Calculations on BaAs3 in #12 with r2SCAN+rVV10 yield a Q_LSP (−ε′/ε″) at 800 nm of 0.00.